InB2N3 [P63/mmc]
functional: rev-vdW-DF2
density: 4.026 g/cm³
mean distance to the nearest neighbour: 1.850 Å
lattice constant a: 2.575 Å
lattice constant c: 25.63 Å
mean distance from the In site to its 6 nearest neighbours: 2.575 Å

Ta6CN2 [C2/m]
functional: DFT-LDA
theoretical band gap: 0.00 eV

MgSnS2, sheet, uniaxial strain of +1% parallel to the shortest primitive vector
functional: GLLB-SC
remark: doubtful
hole mass (harmonic mean over directions): 1.649 m_e

NbWMo2 [Cmm2], uniaxially strained by -1.5% along [100]
functional: GGA-PBE
longest distance from Nb to its first shell of neighbours: 3.264 Å
mean transverse strain: 0.377 %

HgPbSTe [P3m1]
functional: MACE-MPA-0 (machine-learned potential)
shear modulus (Hill average): 4.96 GPa
Young's modulus (Hill average): 14.09 GPa
elastic constant C11: 47.71 GPa
elastic constant C12: 39.84 GPa
elastic constant C13: 23.49 GPa
elastic constant C33: 25.06 GPa

SnSTe, sheet
functional: PET-OMat-S (machine-learned potential)
mean in-plane Young's modulus of the sheet: 17.09 N/m

Sr2RuNbO6 [P4/mmm], (001) in-plane biaxial strain of +3%, no out-of-plane cell relaxation
functional: GGA-PBE
theoretical band gap: 0.00 eV

W3Ru2Si10 [C2/m]
functional: r²SCAN
theoretical band gap: 0.00 eV